Computed values

| Compound | Space group | Case | Functional | Remark | Result |
|---|---|---|---|---|---|
| W→Al substitution (W in place of Al) at the Σ3 (112)[11̄0] symmetric tilt GB in CsCl-structure RuAl | - | on the most open Al site of the GB, 1 solute/0.87 nm² | DFT (r2SCAN) | not checked against measurements; the host has moments that may be an artifact | impurity segregation energy with respect to a substitutional lattice site in bulk RuAl (negative if bound) -0.26 eV |
| α-cristobalite SiO2(101) with 4.9 single silanols per nm² | - | reaction O-SiHCl2* + NH3 → O-SiHCl(NH2)* + HCl (co-reactant's ligand exchange; following O-H* + SiHCl3 → O-SiHCl2* + HCl; the grafted Si is bonded to one O of the surface), 1.63 nm² cell | transition-state theory on rev-vdW-DF2//r2SCAN+rVV10 | r2SCAN+rVV10 missed its lab check on barriers; the products lie above the transition state | common logarithm of the rate constant in s⁻¹ for the adsorbed reactant to cross the barrier at 300 °C 8.5; common logarithm of the rate constant in s⁻¹ for the adsorbed reactant to cross the barrier at 400 °C 9.0 |
| rhombohedral YOF | R3̄m | Ru incorporated on the Y sublattice (Ru_Y) | hybrid DFT (HSE06) | - | 300 K emission peak width (FWHM) for capture of a VBM hole by the -1 charge state 0.71 eV |
| hydroxylated α-Al2O3(0001), with 15.3 bridging OH per nm² | - | band of the O-H stretch of OH bonded to two Al (the lower in wavenumber of 2 such; 7 modes per cell), 1.4 nm² cell | rev-vdW-DF2 | - | average length of the bonds undergoing the stretching vibration 0.972 Å |
| cubic Rh | Fm3̄m | randomly placed Si atoms on Rh sites, 5.8 for every 100 atomic sites of the perfect crystal | DFT (PBEsol) | - | root mean square deviation (RMSD) of atomic positions from the lattice sites 0.04 Å; largest principal strain against the perfect crystal at equal volume (in any cell, uncertain by up to 2 points) 0.2 % |
| GaAs | F-43m | As vacancy at the coherent twin boundary on (111), a rotation twin, charge +1 | HSE06 on r2SCAN geometries (VASP) | not checked against measurements; uncertain by about 0.005 eV from the potential step across the fault | dopant segregation energy at the site closest to the fault plane, taken from the side of the polar fault with the lower dopant energy, negative values meaning segregation is favored -0.039 eV; dopant segregation energy at the most favorable site near the fault, taken from the side of the polar fault with the lower dopant energy, negative values meaning segregation is favored -0.045 eV |
| low-density a-InGaZnO₄ (ρ = 5.24 g/cm³) | - | O atom (bonded to 1 Ga and 2 Zn at 1.82 to 1.96 Å), undefected host, quenched structure no. 7 | HSE06 on r2SCAN geometries | such values missed their lab check; a learned potential made the glass | ¹⁷O NMR quadrupolar coupling parameter C_Q 3.76 MHz |
| cubic Ir | Fm3̄m | slip by 1/6[11-2] on (111), 2% biaxial tensile strain in the plane | PBEsol on r2SCAN geometries | not checked against measurements | γus (normal relaxation only) 720 mJ/m²; GSFE at full slip (normal relaxation only) 335 mJ/m² |
| wurtzite-type AlN with lutetium substituted on 8.33% of the cation sites | - | 0 GPa, Al₄₄Lu₄N₄₈ quasirandom supercell, single configuration | DFT (LDA) | the same calculation in r2SCAN+rVV10 missed its lab check | kt² 10.5 % |
| a-In–Ga–Zn–O with cation ratio In:Ga:Zn = 4:1:1 | - | In atom (with a share of the trapped electrons; neighbours O at 2.22, 2.26, 2.30, 2.34 and 2.35 Å; nearest metal Zn at 2.60 Å; 2.82 Å from the defect) at interstitial H (charge -1; as a hydroxyl; nearest metals Zn at 2.5 Å, In at 2.8 Å, In at 2.8 Å, Ga at 3.0 Å and Ga at 3.1 Å) | LAK ΔSCF on r2SCAN geometries | not checked against measurements; a learned potential made the glass; it may ionize in a larger cell; metals trap two of the electrons, and in HSE06 such forms are almost never as stable as charge +1; without the cell's charged background, about 0.2 eV higher per unit of positive charge | ΔBE(In 3d) relative to the In mean in the defect-free film -0.45 eV |
| amorphous sp² network of BN | - | one Kr atom, at the bottleneck found in one amorphous cell, encircled by 7 B and 7 N atoms, centered 1.55 Å from the closest unperturbed network atom, Kr and B making the closest contact at 2.43 Å | rev-vdW-DF2 on r2SCAN+rVV10 geometries | not checked against measurements; the glass is a bond-switching model; bonds of the glass change | gas permeation barrier, taken as the maximum insertion energy along the easiest path through the glass with respect to the free gas 4.34 eV; migration energy Em (deepest site to the peak of the lowest-barrier path across the glass) 4.60 eV |
| clean, distorted cubic TaN(100) surface | - | surface Ta atom (bonded to 5 N, and to Cl of the adsorbate; 0.5 Å below the adsorbate-free surface's top heavy atom) beside reacted HCl (split into Cl (on Ta) and H (on Ta)), θ = 0.65 nm⁻² | r2SCAN ΔSCF on r2SCAN+rVV10 geometries | its lab check passed, but had no case like this; the thin slab distorts; the surface is metastable, as it has a lower form; the slab is probably too thin, so it may be 0.4 eV off; other products may be lower | ΔEB(Ta 4f7/2) relative to the substrate line 0.10 eV; Ta 4f7/2 XPS shift due to initial-state effects, measured from the substrate's own peak 0.03 eV; Ta 4f7/2 core-level shift from the substrate line (final-state part only) 0.07 eV |
| gaseous InMe2(NHtBu)⁺ | - | doublet, cation of: (tert-butylamido)dimethylindium | ωB97X-D3(BJ) | - | zero-point energy 5.690 eV |
| NbAs | I41md | free-standing 1.29 nm diameter [110] nanowire, 36 atoms per repeat, as Nb18As18, 300 K, current along the wire, by projection on atomic spheres | DFT (r2SCAN) | partly reconstructed from the ideal cut; the k-mesh may miscount a channel | ballistic conductance projected onto the under-coordinated atoms, normalised to the total 68.0 % |
| vacancy of Mo in free-standing monolayer MoSSe (Janus 2H) | - | - | hybrid DFT (HSE06) | not checked against measurements | defect formation energy in the neutral charge state, with the Mo chemical potential set by bcc Mo 7.09 eV |
| Mo(CO)₅ on Si-terminated tetragonal MoSi₂(112) | - | - | rev-vdW-DF2 | - | net adsorbate charge (Bader partitioning of the electron density) -0.17 e; work function change upon adsorption at one adsorbate per 1.65 nm² 0.27 eV; top harmonic vibrational frequency of the adsorbed species 2035 1/cm |
| N_O defect in a-In-Ga-O (In/Ga = 1/2) | - | O site whose first shell was Ga at 1.88, 1.94, 2.03 and 2.07 Å, electron chemical potential at the CBM, atomic chemical potentials set by ½N₂ and ½O₂ | hybrid DFT (HSE06) | a learned potential made the glass; not checked against measurements, and a related check on crystals missed; one site in one model | formation energy at charge +1 6.04 eV; formation energy at charge -1 3.95 eV |
| N₂O adsorbed on Cl-terminated Si(100)-(2×1) with one Cl per dimer atom | - | not dissociated, surface concentration 0.85E14 cm-2 | HSE06-D3//r2SCAN+rVV10 | not checked against measurements; at best metastable, as a reacted form is lower in r2SCAN+rVV10 | adsorbate binding energy Eb (more negative = stronger binding) -0.15 eV |
| bare Ru(0001) | - | reaction Ru(chd)(CO)3 → Ru(chd)(CO)3* (between the inhibitors; Ru(chd)(CO)3 = tricarbonyl(1,3-cyclohexadiene)ruthenium) at a full inhibitor layer of ethanol (bound by EtOH → C2H5O* + ½ H2; 5.7 per nm²), less one molecule per cell,, 1.57 nm² cell, gas at 10 Pa | transition-state theory on r2SCAN+rVV10 | not checked against measurements; from a constrained structure, not a true saddle; the top may be a constrained point on the way into the layer; with estimated vibrations | lg(A/s⁻¹) for the forward reaction of the adsorbed reactant, T = 250 °C 10.6; log10 of the surface reaction rate constant relative to the adsorbed state, k in s⁻¹, T = 250 °C 3.2 |
| anatase-phase TiO₂ in which 1 Mg and 2 Ta replace Ti atoms in a cell of 8 formula units | - | lowest-energy ordering found, mechanically free, monoclinic Cm, ideal anatase axes chosen so that a ≤ b | r2SCAN+rVV10 | not checked against measurements; the cell is polar, so this may be a frozen ferroelectric's response; includes local shifts around the defects | ionic dipole moment per unit volume from formal charges 2.4 μC/cm² |
| gas-phase ion-pair formation e⁻ + AlH(NEtMe) → AlH⁻ + NEtMe⁺ (rearranged) + e⁻ | - | - | r2SCAN-D4//ωB97X-D3(BJ) | not checked against measurements | thermochemical threshold Eth(0 K) 7.54 eV |
| three-Ga-backed N dangling-bond trap near the HfO₂-on-GaN(0001) interface | - | 1.1 Å into the GaN from interface 2, the N face, (000-1), of GaN against HfO2, total charge 0, reaction: N• + H2 → N-H + H | DFT (r2SCAN) | one path at one site in one model; the start is hardly a minimum; the released atom ends up bonded, not free; only H's modes are counted; not checked against measurements | vibrational zero-point term in the forward activation barrier for ¹H -0.063 eV; forward-barrier shift from zero-point motion with deuterium -0.045 eV; change in reverse barrier height due to zero-point energy, H case -0.096 eV; zero-point vibrational energy correction to the reverse activation barrier, deuterium isotope -0.068 eV; ΔE_ZPE (reaction, H) 0.033 eV; ZPE(final state) − ZPE(initial state), D isotope 0.023 eV |
| SiMe4 adsorbed on bare Si0.5Ge0.5(100), with buckled dimers (p(2×2)) | - | not dissociated, surface concentration 0.82E14 cm-2 | r2SCAN+rVV10 | one random arrangement of the alloy | adsorption-induced deformation energy of the surface 0.01 eV; adsorbate preparation energy 0.02 eV; interaction energy between the deformed adsorbate and the deformed surface -0.51 eV; non-local dispersion part of the adsorption energy -0.30 eV |
| anatase TiO2 with 1 Y for Ti and 1 P for Ti in 8 formula units | - | lowest arrangement found, stress-free, space group Cm, the ideal anatase cell's axes a ≤ b | PBEsol on r2SCAN+rVV10 geometries | this method missed its lab check; the anatase cell is partly reconstructed | aa component of the electronic dielectric tensor 5.97; ε∞ (E ∥ b) 5.87; c-axis electronic dielectric constant 5.10 |
| hydroxylated (0001) surface of wurtzite ZnO with 5.6 bridging OH groups per nm² | - | butanethiol adsorbed, simulation cell cross-section 1.08 nm² | transition-state theory on HSE06-D3(BJ)//r2SCAN+rVV10 | not checked against measurements; includes a rearrangement of the surface; the polar slab has an unscreened field | Arrhenius activation energy for molecular desorption (250 °C) 0.80 eV; log10(k_des/s⁻¹) for molecular desorption at 150 °C 7.7; log10(k_des/s⁻¹) for molecular desorption at 250 °C 9.6; log10(k_des/s⁻¹) for molecular desorption at 350 °C 10.8; log10(k_des/s⁻¹) for molecular desorption at 450 °C 11.7 |
| alpha-GaN | - | H-Si pair (Hᵢ–Si_Ga), charge 0, Cs symmetry, local vibrational mode: the 5th highest of 11 | DFT (r2SCAN) | may lie within the host's longitudinal optical band | ν_harm 760 1/cm; harmonic vibrational frequency with silicon-30 substituted for the defect's silicon-28 atom 755 1/cm; harmonic frequency ω with nitrogen-15 substituted for one nitrogen-14 atom at a distance of 1.82 Å from the defect's silicon 756 1/cm |
| electron-impact ion-pair formation from gas-phase AsOBr giving AsBr⁺ and O⁻ | - | - | PBE0-D3(BJ)//ωB97X-D3(BJ) | not checked against measurements | thermochemical threshold Eth(0 K) 12.34 eV |
| hexagonal GaN (P63mc) in which Si substitutes for 2.08% of the N (dopant concentration 9.2×10²⁰ cm⁻³) | - | without spin-orbit coupling, periodic arrangement of neutral dopant atoms, undoped bulk r2SCAN cell dimensions | LAK on r2SCAN geometries | not checked against measurements | band velocity relative to the undoped band's (corrected for the array's band folding, valence band, at the level that one hole per dopant would reach) 0.91; spectral weight kept by the valence band after unfolding, at the nominal EF for one hole per dopant 73 %; share of the band on Si (valence band, at the level that one hole per dopant would reach) 0.6 %; share of the band on the replaced atom before doping (valence band, at the level that one hole per dopant would reach) 1.6 % |
| orthorhombic RhLuGe | Pnma | r2SCAN-relaxed structure, b < a < c | hybrid DFT (HSE06) | - | areal ballistic conductance for transport normal to the (111) plane 0.299 ×10¹⁵ S/m² |
| gas-phase dissociation GaMe3(NH3)⁻ (in loosely held pieces) → GaMe3⁻ + NH3 | - | - | ωB97M-V//ωB97X-D3(BJ) | not checked against measurements; the ion is at best metastable; a dipole-bound anion wouldn't show in this basis | ΔE_diss(0 K) 0.18 eV |
| scission of CH₂NH₂* into CH₂NH* and H* on the (100) face of the δ phase of Ni₂Si terminated by Ni (axes b < a < c) | - | - | optB88-vdW//rev-vdW-DF2 | not checked against measurements | ΔEr (each adsorbed species calculated separately) 0.20 eV |
| Ca-Sn co-doped wurtzite AlN with 12.5% Ca and 12.5% Sn on the cation sites | - | 0 GPa, Al₃₆Ca₆Sn₆N₄₈ quasirandom supercell, single configuration | DFT (LDA) | - | piezoelectrically stiffened longitudinal sound velocity along the c axis 8.83 km/s |